First-principles data

- Si19As4 (space group P3m1), wavelength: 850, thickness: 600, diameter: 5, bias: 1.2, gap: HSE06, bands: hse06: HSE06, with r2SCAN's spin-orbit correction calculated band gap in the photodiode 1.00 eV
- PbBi12O20 (space group I23), wavelength: 248, thickness: 2000, diameter: 50, bias: 3, gap: HSE06, bands: semilocal: HSE06, with r2SCAN's spin-orbit correction calculated band gap in the photodiode 3.21 eV
- orthorhombic Al1 Ga1 N2 (space group Pna2₁, no. 33): HSE06, with r2SCAN's spin-orbit correction calculated band gap in the photodiode 4.44 eV
- beta-CuSCN (space group P6₃mc, no. 186): HSE06, without spin-orbit coupling calculated band gap in the photodiode 3.50 eV
- hexagonal Nb1 Rb1 S2 (space group P6̄m2, no. 187), wavelength: 780, thickness: 1500, diameter: 20, bias: 2, gap: HSE06, bands: hse06: HSE06, with r2SCAN's spin-orbit correction calculated band gap in the photodiode 1.03 eV
- monoclinic Ga2 O5 Pb1 (space group C2/c, no. 15), wavelength: 355, thickness: 2000, diameter: 80, bias: 5, gap: HSE06, bands: semilocal: HSE06, with r2SCAN's spin-orbit correction calculated band gap in the photodiode 2.41 eV
- tetragonal P4 Pd1 Si3 (space group I4̄2m, no. 121), wavelength: 630, thickness: 600, diameter: 10, bias: 0.5, gap: HSE06, bands: semilocal: HSE06, with r2SCAN's spin-orbit correction calculated band gap in the photodiode 0.90 eV
- normal spinel MgIn₂S₄, wavelength: 355, thickness: 2000, diameter: 50, bias: 3, gap: HSE06, bands: semilocal: HSE06, with r2SCAN's spin-orbit correction calculated band gap in the photodiode 2.76 eV